{"compound": "BiSeO", "space_group": "I4/mmm", "method": "SevenNet-0 (machine-learned potential)", "E_f [eV atom⁻¹]": -0.83}
{"compound": "Sr2H2BrI", "space_group": "P4mm", "method": "RPA@r2SCAN", "E_f [eV atom⁻¹]": -1.56}
{"compound": "Hf₂NbN₃", "space_group": "Immm", "method": "RPA@r2SCAN", "E_f [eV atom⁻¹]": -1.57}
{"compound": "LaIrAu", "space_group": "P-6m2", "method": "r2SCAN meta-GGA", "E_f [eV atom⁻¹]": -0.54}
{"compound": "Pd₃PtAg₄", "space_group": "C222", "method": "DFT (PBEsol)", "E_f [eV atom⁻¹]": -0.02}
{"compound": "LuNbAl₄", "space_group": "F-43m", "method": "HSE06 hybrid DFT", "E_f [eV atom⁻¹]": -0.45}
{"compound": "chalcopyrite ZnGeSb2", "space_group": "I-42d", "method": "r2SCAN meta-GGA", "E_f [eV atom⁻¹]": -0.05}
{"compound": "Li₂ZnSnSe₂Te₂", "space_group": "C2", "method": "r2SCAN meta-GGA", "E_f [eV atom⁻¹]": -0.79}
{"compound": "NaRhS₂", "space_group": "P-3m1", "method": "PET-OMat-S (machine-learned potential)", "E_f [eV atom⁻¹]": -0.77}
{"compound": "SnCd₃SeTe₃", "space_group": "R3m", "method": "DFT (PBEsol)", "E_f [eV atom⁻¹]": -0.33}
{"compound": "ZnAlSbTe", "space_group": "R3m", "method": "PBEsol+D3", "remark": "doubtful: it includes the strain energy of another functional's geometry", "E_f [eV atom⁻¹]": -0.23}
{"compound": "HfZrTiS₆", "space_group": "Cm", "method": "MS2", "remark": "doubtful: it includes the strain energy of another functional's geometry", "E_f [eV atom⁻¹]": -1.60}
{"compound": "PbHg₄Se₂Te₃", "space_group": "I-4m2", "method": "r2SCAN meta-GGA", "E_f [eV atom⁻¹]": -0.20}
{"compound": "Ta5Pt", "space_group": "Cmmm", "method": "r2SCAN meta-GGA", "E_f [eV atom⁻¹]": -0.25}
{"compound": "CaCd2ZnTe4", "space_group": "R3m", "method": "AM05", "E_f [eV atom⁻¹]": -0.60}
{"compound": "NaSiH", "space_group": "P2₁/m", "method": "MS2", "remark": "doubtful: it includes the strain energy of another functional's geometry", "E_f [eV atom⁻¹]": -0.09}
{"compound": "indium vanadate (InVO₄)", "space_group": "F-43m", "method": "LAK", "E_f [eV atom⁻¹]": -2.21}
{"compound": "Li₃Y₂ScS₃Te₃", "space_group": "P31m", "method": "DFT (PBEsol)", "E_f [eV atom⁻¹]": -1.53}
{"compound": "HfCoP", "space_group": "P-62m", "method": "SOGGA", "E_f [eV atom⁻¹]": -1.19}
{"compound": "PRhF₆", "space_group": "R-3", "method": "WC", "E_f [eV atom⁻¹]": -1.84}
{"compound": "Y6CN2O3", "space_group": "C2/m", "method": "r2SCAN meta-GGA", "E_f [eV atom⁻¹]": -2.44}
{"compound": "TiTaMoAl", "space_group": "Pmmm", "method": "rMS-RPBEl", "E_f [eV atom⁻¹]": -0.19}
{"compound": "HgIn₄Sb₄S", "space_group": "R3m", "method": "r2SCAN+D3(BJ)+SOC", "E_f [eV atom⁻¹]": -0.23}
{"compound": "Sn2PbSi", "space_group": "I-42d", "method": "DFT-LDA", "remark": "doubtful: it includes the strain energy of another functional's geometry", "E_f [eV atom⁻¹]": 0.18}
{"compound": "Sr2GeSe4", "space_group": "Ama2", "method": "r2SCAN+SOC", "remark": "doubtful: it includes the strain energy of another functional's geometry", "E_f [eV atom⁻¹]": -1.51}
{"compound": "Mo₃S₄SeTe", "space_group": "Cm", "method": "HSE06+D3(BJ)", "remark": "doubtful: it includes the strain energy of another functional's geometry", "E_f [eV atom⁻¹]": -0.87}
{"compound": "PbCd₃Se₄", "space_group": "I-42m", "method": "MS1", "E_f [eV atom⁻¹]": -0.51}
{"compound": "GaAl2As3", "space_group": "P31m", "method": "r2SCAN meta-GGA", "E_f [eV atom⁻¹]": -0.56}
{"compound": "Zr₂WAu", "space_group": "Fm-3m", "method": "PET-OMat-S (machine-learned potential)", "E_f [eV atom⁻¹]": -0.16}
{"compound": "cadmium cyanamide (CdCN₂)", "space_group": "R-3m", "method": "RPA@r2SCAN", "E_f [eV atom⁻¹]": 0.11}
{"compound": "AuHg₂AlS₄", "space_group": "I-42m", "method": "r2SCAN meta-GGA", "E_f [eV atom⁻¹]": -0.48}
{"compound": "Zn₃InAlSe₅S", "space_group": "R3", "method": "DFT (PBEsol)", "E_f [eV atom⁻¹]": -0.68}